DFT results

DFT-r2SCAN run on germanium dangling bond with two Si back-bonds and one Ge back-bond near the SiO₂/Si₀.₅Ge₀.₅(001) interface, Si₀.₅Ge₀.₅ relaxed, 0.5 Å into the Si0.5Ge0.5 from interface 2, total charge 0, reaction: Ge-H + NH3 → Ge-NH2 + H2 (remark: one path at one site in one model; an end point may not be fully relaxed; the path dips below its start; only H's modes are counted; not checked against measurements) finished: zero-point vibrational energy (ZPVE) correction to the forward barrier height, with H = -0.141 eV, zero-point correction to the forward migration or reaction barrier for ²H = -0.099 eV, zero-point shift of the backward barrier, protium = -0.040 eV, change in reverse barrier height due to zero-point energy, D case = -0.029 eV, ZPE correction to the reaction energy (H) = -0.100 eV, ZPE correction to the reaction energy (D) = -0.071 eV
DFT-r2SCAN run on V_O near the a-La₂O₃/a-HfO₂ interface, 0.5 Å into the amorphous HfO2 from interface 1, total charge 0, reaction: the O vacancy + H2 → 2 H on its cations (remark: one path at one site in one model; may include a change elsewhere in the stack; a lower spin state wasn't relaxed; only H's modes are counted; not checked against measurements) finished: zero-point vibrational energy (ZPVE) correction to the forward barrier height, with H = -0.084 eV, zero-point correction to the forward migration or reaction barrier for ²H = -0.059 eV, zero-point shift of the backward barrier, protium = -0.022 eV, change in reverse barrier height due to zero-point energy, D case = -0.015 eV, ZPE correction to the reaction energy (H) = -0.062 eV, ZPE correction to the reaction energy (D) = -0.044 eV
rev-vdW-DF2 run on the reaction Ru(acac)2(CO)2* → Ru(acac)(CO)2* + acac* on Ru/Si-terminated CsCl-type RuSi(110), acac: acetylacetonate (remark: DFT didn't follow the whole path) finished: ZPE correction to the forward barrier = -0.08 eV
DFT-r2SCAN run on O vacancy near the interface of a HfO₂ and SiO₂ bilayer on Si(110), HfO₂ outermost, 0.1 Å into the amorphous HfO2 from interface 2, the first interface of SiO2 with HfO2, total charge +1, reaction: H in the O vacancy → the vacancy + H on a nearby anion (remark: one path at one site in one model; an end point may not be fully relaxed; the path dips below its end; only H's modes are counted; not checked against measurements) finished: zero-point vibrational energy (ZPVE) correction to the forward barrier height, with H = -0.084 eV, zero-point correction to the forward migration or reaction barrier for ²H = -0.060 eV, zero-point shift of the backward barrier, protium = -0.155 eV, change in reverse barrier height due to zero-point energy, D case = -0.109 eV, ZPE correction to the reaction energy (H) = 0.070 eV, ZPE correction to the reaction energy (D) = 0.050 eV
DFT-r2SCAN run on oxygen monovacancy in the near-interface region of nitrogen-incorporated SiO₂ on the 4H-SiC polar faces, 2.1 Å into the amorphous SiO2 from interface 1, the Si face, (0001), of 4H-SiC against nitrided SiO2, total charge 0, reaction: Si-Si + HF → Si-F + H-Si (remark: one path at one site in one model; an end point may not be fully relaxed; only H's modes are counted; not checked against measurements) finished: zero-point vibrational energy (ZPVE) correction to the forward barrier height, with H = -0.150 eV, zero-point correction to the forward migration or reaction barrier for ²H = -0.106 eV, zero-point shift of the backward barrier, protium = -0.107 eV, change in reverse barrier height due to zero-point energy, D case = -0.076 eV, ZPE correction to the reaction energy (H) = -0.043 eV, ZPE correction to the reaction energy (D) = -0.031 eV
DFT-r2SCAN run on an O vacancy near the interface of amorphous ZrO2 on amorphous Al2O3, 0.6 Å into the amorphous ZrO2 from interface 1, total charge 0, reaction: the O vacancy + H2 → 2 H on its cations (remark: one path at one site in one model; the H2 is bound to the site; an end point may not be fully relaxed; the start is hardly a minimum; more than one step, with one saddle converged; only H's modes are counted, with one too many at the saddle; not checked against measurements) finished: zero-point vibrational energy (ZPVE) correction to the forward barrier height, with H = -0.023 eV, zero-point correction to the forward migration or reaction barrier for ²H = -0.016 eV, zero-point shift of the backward barrier, protium = -0.028 eV, change in reverse barrier height due to zero-point energy, D case = -0.020 eV, ZPE correction to the reaction energy (H) = 0.005 eV, ZPE correction to the reaction energy (D) = 0.004 eV
rev-vdW-DF2 run on reaction Ru(Me-amd)2(CO)2* → Ru(CH3NC(CH3)NCH2)(Me-amd)(CO)2* + H* on Ru(0001) precovered with 10.1 H per nm², 1.59 nm² cell, Me-amd: N,N'-dimethylacetamidinate (remark: a stray imaginary mode, so a lower structure may lie near; the search may have missed a lower arrangement of the layer) finished: ZPE correction to the forward barrier = -0.16 eV
DFT-r2SCAN run on silicon dangling bond back-bonded to three silicon atoms near the interface of SiO₂ with Si(001) (model #3), 0.8 Å into the Si from interface 2, total charge 0, reaction: Si• + HCl → Si-Cl + H (remark: one path at one site in one model; the start was held apart, and is no minimum; the released atom ends up bonded, not free; may include a change elsewhere in the stack; only H's modes are counted; not checked against measurements) finished: zero-point vibrational energy (ZPVE) correction to the forward barrier height, with H = -0.097 eV, zero-point correction to the forward migration or reaction barrier for ²H = -0.068 eV, zero-point shift of the backward barrier, protium = -0.055 eV, change in reverse barrier height due to zero-point energy, D case = -0.039 eV, ZPE correction to the reaction energy (H) = -0.041 eV, ZPE correction to the reaction energy (D) = -0.029 eV